{"formula": "free-standing Hf0.5Zr0.5O2 slab (parent phase: monoclinic P21/c, orientation: (101), cation layers: 8)", "case": "alternating Hf and Zr planes, bare surfaces", "xc": "r2SCAN+rVV10", "remark": "not checked against measurements", "surface stress along the cell's 5.21 Å edge (positive if tensile) [N/m]": 1.53, "surface stress perpendicular to the cell's 5.21 Å edge (positive if tensile) [N/m]": -0.60, "magnitude of the shear surface stress along the cell's 5.21 Å edge [N/m]": 0.02}